First-principles data

## tristrontium aluminate (Sr₃Al₂O₆) in I4/mmm
G0W0@r2SCAN (with r2SCAN's spin-orbit coupling added) results
calculated Eg,dir − Eg (G0W0+SOC): 0.16 eV